Calculated properties

Within PBEsol, As2Sb2Se3Te3 (C2/m) is found to have a formation energy of -0.08 eV per atom.